Calculated properties

Compound, Symmetry, System, Functional, Remark, Result
BiSb₃Te₆, "R3m, #160", +4.5% biaxial strain in the (010) plane, MACE-MPA-0+D3(BJ) (machine-learned potential), -, cell volume per atom 34 Å³/atom
α-sodium metaaluminate, "R-3m, #166", -, PBE, -, cell volume per atom 10 Å³/atom
VSSe, -, 2D sheet, HSE06, "doubtful: the run may have ended in a false, metastable or unconverged electronic or spin state", net magnetic moment μ 0.4 Bohr magnetons per atom
ordered ZnSe₀.₅S₀.₅, "P3m1, #156", "+2% uniaxial strain along [11-20], other dimensions held", r2SCAN+D3(BJ)-ATM, -, "lowest zone-centre optic mode frequency (negative when imaginary) 46.92 cm⁻¹; relative permittivity εr (electronic contribution, averaged over directions) 5.843; n_avg (long-wavelength limit, mean over directions) 2.417"